Simulation summary

LDA+SOC predicts that W in Im-3m, cubic has a mean density of states in a window of roughly ±0.2 eV centred on E$_{F}$ of 0.426 states/eV per atom and an avg. Fermi velocity v$_{F}$ of 8.005 10⁵ m/s.

DFT (LDA) predicts that the (11-20) face of C$_{2}$VZr in R-3m, rhombohedral (4.7-Å-thick slab) has a mean density of states in a window of roughly ±0.2 eV centred on E$_{F}$ of 0.535 states/eV per atom.

r²SCAN+rVV10 predicts that CoGeNiSi in P2$_{1}$, monoclinic has a mean density of states in a window of roughly ±0.2 eV centred on E$_{F}$ of 0.416 states/eV per atom.

DFT (LDA) predicts that 1T-TiSe2 in P-3m1 has a mean density of states in a window of roughly ±0.2 eV centred on E$_{F}$ of 0.329 states/eV per atom and an avg. Fermi velocity v$_{F}$ of 4.253 10⁵ m/s.

DFT-PBEsol gives the (111) face of L12 Fe$_{3}$Ge (8.3-Å-thick slab) a mean density of states in a window of roughly ±0.2 eV centred on E$_{F}$ of 0.672 states/eV per atom, a spin polarization near E$_{F}$ of -51.67 % and a maximum atom-resolved spin moment of 2.262 μ_B.

DFT-PBE predicts that the (001) face of MnP-type AsV (9.4-Å-thick slab) has a mean density of states in a window of roughly ±0.2 eV centred on E$_{F}$ of 0.939 states/eV per atom.

DFT-PBEsol gives the (110) face of rock-salt PSc (7.4-Å-thick slab) a mean density of states in a window of roughly ±0.2 eV centred on E$_{F}$ of 0.225 states/eV per atom.

DFT-PBE gives the (001) face of C$_{3}$Hf$_{2}$Zr in Immm, orthorhombic (4.9-Å-thick slab) a mean density of states in a window of roughly ±0.2 eV centred on E$_{F}$ of 0.508 states/eV per atom.

PBE+SOC predicts that the (0001) face of hexagonal close-packed Ru (6.4-Å-thick slab) has a mean density of states in a window of roughly ±0.2 eV centred on E$_{F}$ of 0.922 states/eV per atom.

DFT (LDA) predicts that the (110) surface of AgPAsI in Pmm2 (11.0 Å film) (remark: doubtful: the cells may differ in a second way, such as a distortion that only some of them made, so their differences needn't come from the stated change) has a mean density of states in a window of roughly ±0.2 eV centred on E$_{F}$ of 0.186 states/eV per atom.

DFT (r2SCAN) predicts that the (010) face of GePb$_{3}$Sn$_{2}$ in Imm2, orthorhombic (13.9-Å-thick slab) (remark: doubtful) has a mean density of states in a window of roughly ±0.2 eV centred on E$_{F}$ of 0.185 states/eV per atom.

DFT-PBE gives the (001) face of FeB-type SiTi (9.9-Å-thick slab) a mean density of states in a window of roughly ±0.2 eV centred on E$_{F}$ of 0.843 states/eV per atom.

DFT-PBE gives L12 AuCu$_{3}$ in Pm-3m, cubic a mean density of states in a window of roughly ±0.2 eV centred on E$_{F}$ of 0.281 states/eV per atom.

DFT-PBE gives the (100) face of InSb in Imm2, orthorhombic (14.0-Å-thick slab) (remark: doubtful) a mean density of states in a window of roughly ±0.2 eV centred on E$_{F}$ of 0.437 states/eV per atom.

DFT-PBEsol predicts that Si$_{4}$TiV in Amm2, orthorhombic has a mean density of states in a window of roughly ±0.2 eV centred on E$_{F}$ of 0.505 states/eV per atom.

DFT-PBEsol gives the (001) surface of Au3Cd2 in C2/m (14.2 Å film) (remark: doubtful: the k-mesh, or the interpolation on it, may be too coarse) a mean density of states in a window of roughly ±0.2 eV centred on E$_{F}$ of 0.259 states/eV per atom.

DFT (LDA) predicts that the (100) face of rutile O$_{2}$V in P4$_{2}$/mnm, tetragonal (6.9-Å-thick slab) has a mean density of states in a window of roughly ±0.2 eV centred on E$_{F}$ of 0.498 states/eV per atom, a spin polarization near E$_{F}$ of 60.32 % and a maximum atom-resolved spin moment of 1.332 μ_B.

vdW-DF-cx predicts that Co$_{2}$Ni$_{2}$Pd in I4mm, tetragonal has a mean density of states in a window of roughly ±0.2 eV centred on E$_{F}$ of 1.145 states/eV per atom, a spin polarization near E$_{F}$ of -73.50 % and a maximum atom-resolved spin moment of 1.672 μ_B.

DFT-PBE gives CoFe$_{2}$Rh in Cmcm, orthorhombic a mean density of states in a window of roughly ±0.2 eV centred on E$_{F}$ of 0.913 states/eV per atom, a spin polarization near E$_{F}$ of -72.52 % and a maximum atom-resolved spin moment of 2.953 μ_B.

DFT-PBE gives C$_{3}$Ta$_{2}$Ti in P-3m1, trigonal a mean density of states in a window of roughly ±0.2 eV centred on E$_{F}$ of 0.312 states/eV per atom.

DFT (r2SCAN) gives the (100) face of Co$_{3}$Ni$_{2}$Si$_{10}$ in C2/m, monoclinic (10.8-Å-thick slab) a mean density of states in a window of roughly ±0.2 eV centred on E$_{F}$ of 0.347 states/eV per atom.

DFT-PBE gives a (101)-oriented film of FeNi (~10 Å thick ({111} of the parent cubic lattice), outermost Fe replaced by Mn) a mean density of states in a window of roughly ±0.2 eV centred on E$_{F}$ of 0.748 states/eV per atom, a spin polarization near E$_{F}$ of -41.80 % and a maximum atom-resolved spin moment of 3.428 μ_B.

DFT-PBEsol predicts that the (100) face of AgCaNiP$_{2}$ in I-4m2, tetragonal (8.1-Å-thick slab) has a mean density of states in a window of roughly ±0.2 eV centred on E$_{F}$ of 0.278 states/eV per atom.

DFT-PBE predicts that AgTi$_{2}$ in I4/mmm, tetragonal has a mean density of states in a window of roughly ±0.2 eV centred on E$_{F}$ of 0.724 states/eV per atom and an avg. Fermi velocity v$_{F}$ of 3.327 10⁵ m/s.

DFT (r2SCAN) gives the (001) face of B1 HfN (4.5-Å-thick slab) a mean density of states in a window of roughly ±0.2 eV centred on E$_{F}$ of 0.470 states/eV per atom.

DFT-PBEsol predicts that the (10-11) surface of rhombohedral Bi in R-3m (7.4 Å film) has a mean density of states in a window of roughly ±0.2 eV centred on E$_{F}$ of 0.151 states/eV per atom.

DFT-PBE predicts that Al$_{8}$TaTi in P2/m, monoclinic has a mean density of states in a window of roughly ±0.2 eV centred on E$_{F}$ of 0.529 states/eV per atom.

DFT-PBE gives FeCoNi in P3m1 a mean density of states in a window of roughly ±0.2 eV centred on E$_{F}$ of 1.225 states/eV per atom, an avg. Fermi velocity v$_{F}$ of 2.453 10⁵ m/s, a spin polarization near E$_{F}$ of -71.55 % and a maximum atom-resolved spin moment of 2.521 μ_B.

DFT-PBEsol predicts that a (0001) film of Ag (about 7 Å thick, with Cu for the outermost Ag) has a mean density of states in a window of roughly ±0.2 eV centred on E$_{F}$ of 0.350 states/eV per atom.

DFT-PBE gives the (111) face of fluorite-type CoSi$_{2}$ in Fm-3m, cubic (15.4-Å-thick slab) a mean density of states in a window of roughly ±0.2 eV centred on E$_{F}$ of 0.459 states/eV per atom.

DFT-PBE gives BaBiPd$_{2}$Sb in Pmm2, orthorhombic a mean density of states in a window of roughly ±0.2 eV centred on E$_{F}$ of 0.558 states/eV per atom.

DFT (LDA) predicts that MoNi$_{4}$ in I4/m, tetragonal has a mean density of states in a window of roughly ±0.2 eV centred on E$_{F}$ of 1.014 states/eV per atom.